copper in Fm-3m, interstitial B paired with interstitial H, 108-site supercell, 5.08 Å apart, sharing no host neighbours, B beside 6 Cu, H beside 6 Cu by RPBE on rescaled r2SCAN geometries (remark: not checked against measurements; the lone B has another site of nearly the same energy) -> binding energy (positive for attraction) 0.006 eV
a-Al$_{2}$O$_{3}$ with a surface OH coverage of 7.2 per nm², (dimethylamino)dimethyl(octyl)silane adsorbed, 2.22 nm² cell, gas at 10 Pa by transition-state theory on rev-vdW-DF2//r2SCAN+rVV10 (remark: not checked against measurements; crowded by its periodic images; one patch of a glass that a learned potential made; the slab has a lower form) -> log10(θ) at adsorption-desorption equilibrium for the intact molecule, 250 °C, reactions ignored -5.4
AlHMe2 adsorbed on fluorinated monoclinic HfO2(-111), with 18.3 F per nm², coverage 0.76 per nm², intact by r2SCAN+rVV10 (remark: the surface is metastable, as it has a lower form; at best metastable, as a reacted form is lower in r2SCAN+rVV10; a bond of the surface opens) -> closest bonding distance of adsorbate H to surface Hf 1.95 Å, closest bonding distance of adsorbate Al to surface F 1.86 Å, largest Al-H bond length change upon adsorption 0.111 Å, largest Al-C bond length change upon adsorption -0.012 Å
loss of one H atom from adsorbed CH$_{3}$N(CH$_{3}$)CH$_{2}$CHN(CH$_{2}$)CH$_{3}$ to the surface, forming CH$_{3}$N(CH$_{3}$)CH$_{2}$CHN(CH$_{2}$)CH$_{2}$* and H*, on Si-terminated NiSi$_{2}$(111) by harmonic transition-state theory on RPBE//rev-vdW-DF2 (remark: the barrier may be too low, as DFT didn't follow the whole path) -> log10(k$_{1}$/s⁻¹), forward step, T = 200 °C 7.2, log10(k$_{1}$/s⁻¹), forward step, T = 300 °C 8.2, log10(k$_{1}$/s⁻¹), forward step, T = 400 °C 9.0, log10(k$_{rev}$/s⁻¹) at 300 °C, per site at unit coverages 5.3
Ru (0001), bare, reaction NH3 → NH2* + H*, 1.01 nm² cell, gas at 10 Pa by transition-state theory on r2SCAN+rVV10 (remark: this method missed its lab check on sticking probabilities; assumes that the H is carried off) -> log10 of the net rate per site in s⁻¹ at 150 °C, ignoring competing reactions -0.5, log10 of the net rate per site in s⁻¹ at 250 °C, ignoring competing reactions 1.8, log10 of the net rate per site in s⁻¹ at 350 °C, ignoring competing reactions 2.3, log10 of the net rate per site in s⁻¹ at 450 °C, ignoring competing reactions 2.2
gas-phase dissociative electron attachment e⁻ + GaMe(NHtBu) → Ga(NHtBu) + CH3⁻ by ωB97M-V//ωB97X-D3(BJ) (remark: not checked against measurements) -> thermochemical onset at 0 K 1.02 eV
a-HfO$_{2}$/a-In$_{3}$GaZn$_{2}$O$_{8}$ stack, O atom (bonded to 3 Hf at 2.12 to 2.34 Å; 3.5 Å from the defect's centre; 2.1 Å into the amorphous HfO2 from the interface) at an O vacancy (charge +2; 4.4 Å into the amorphous HfO2 from the interface) in a stack by DFT-HSE06 (remark: one small model of the interface; includes a wider rearrangement of the stack; atoms move off their sites; the defect has rebonded away from its first site) -> q_O (IAO, ground state) -0.82 e
freestanding MgO thin film with (110) surfaces and 10 cation layers derived from the Fm-3m rocksalt structure, 2×2 cell, with 5 HF taken up on each face per 50 Å² cell by r2SCAN on r2SCAN+rVV10 geometries (remark: not checked against measurements) -> specific surface energy (mean of both faces, relative to the crystal and free HF at 0 K) -1.80 J/m², energy relative to the bulk rock salt (Fm-3m) phase and free HF at 0 K -277.9 meV per cation, [E(slab + n HF) − E(bare slab) − n E(HF)]/n -2.670 eV
bulk ZnO in P63mc, etch reaction ZnO(s) + 2 Hhfac(g) → Zn(hfac)2(g) + H2O(g) by HSE06-D3(BJ)//r2SCAN+rVV10 (remark: only r2SCAN+rVV10 has a lab check's verdict; a structure isn't fully relaxed) -> net reaction energy per atom removed 0.13 eV
gaseous OsS3, name: osmium trisulfide by PBE0-D3(BJ)//ωB97X-D3(BJ) (remark: not checked against measurements) -> ionisation energy (vertical) 9.55 eV, IE_ad 9.30 eV, electron affinity at the fixed neutral geometry 2.57 eV, adiabatic electron affinity (AEA) 2.72 eV, vertical detachment energy (VDE) of the anion 2.80 eV
TiTaN$_{2}$ in I4$_{1}$/amd, Mo on the Ti site, an ordered alloy by RPBE on r2SCAN geometries (remark: not checked against measurements) -> solution energy of Mo relative to bulk Mo and bulk Ti 3.08 eV
rs-GaN with 25 cation% Zn and 25 cation% Si, stress-free, one quasi-random Ga24Zn12Si12N48 cell by DFT-r2SCAN (remark: the same calculation in r2SCAN+rVV10 missed its lab check) -> ΔE vs. wurtzite (B4) 848.1 meV per formula unit